the reaction Al(N(CH3)2)(Cp)* → Al(N(CH3)2)* + (Cp)* on Al/Rh-terminated RhAl(110) by RPBE//rev-vdW-DF2 (remark: this method puts whole depositions too far uphill) -> energy of reaction with all species adsorbed separately -0.26 eV
reaction of adsorbed NH with adsorbed O to form adsorbed OH and adsorbed N on rhodium (111) by rev-vdW-DF2 (remark: not checked against measurements) -> energy of reaction with all species adsorbed separately 0.37 eV
surface reaction CH$_{3}$C(O)CHC(CH$_{2}$)O(ads) + O(ads) → CH$_{2}$C(O)CHC(CH$_{2}$)O(ads) + OH(ads) on Co(0001) by RPBE//rev-vdW-DF2 (remark: not checked against measurements) -> energy of reaction with all species adsorbed separately 0.38 eV
Si(100)-(2×1), with one H on each dimer atom, reaction Si-H* + MoCp2H2 → Si-MoH(C5H5)2* + H2 (MoCp2H2 = bis(cyclopentadienyl)dihydridomolybdenum), 1.18 nm² cell by rev-vdW-DF2//r²SCAN+rVV10 (remark: not checked against measurements) -> adsorbed-product state energy with respect to the isolated reactants -0.82 eV, reaction energy from the separated reactants to the separated products -0.75 eV, reaction energy for desorption of the gaseous product 0.07 eV
reaction Ni(CH2CHCH2)(Cp)* → Ni(cyclo[CCHCHCHCH])(CH2CHCH2)* + H* on Al/Ni-terminated NiAl(110) by rev-vdW-DF2 (remark: this method puts whole depositions too far uphill) -> energy of reaction with all species adsorbed separately -0.82 eV
reaction Al(CH3CH(CH3)O)(N(CH3)2)* → Al(CH3CH(CH3)O)* + N(CH3)2* on Al-terminated γ-TiAl(110) by RPBE//rev-vdW-DF2 (remark: this method puts whole depositions too far uphill) -> energy of reaction with all species adsorbed separately 0.44 eV
amorphous HfO$_{2}$ surface bearing 6.7 OH groups per nm², reaction O-H* + HfCp(NMe2)3 → O-Hf(C5H5)(NMe2)2* + HNMe2 (HfCp(NMe2)3 = (cyclopentadienyl)tris(dimethylamido)hafnium) at a full inhibitor layer of aniline (bound by aniline + OH* → C6H6N* + H2O; 4.2 per nm²), less one molecule per cell,, 1.19 nm² cell by ωB97M-V//r²SCAN+rVV10 (remark: not checked against measurements; a surface atom is drawn up, over an unknown barrier; one patch of a glass that a learned potential made) -> adsorbed-product state energy with respect to the isolated reactants -0.04 eV, reaction energy from the separated reactants to the separated products 0.17 eV
the reaction Sc(C2H5)Cp2* + H* → ScCp2* + C2H6* on Al/Sc-terminated Al3Sc(111) by RPBE//rev-vdW-DF2 (remark: this method puts whole depositions too far uphill) -> energy of reaction with all species adsorbed separately -0.90 eV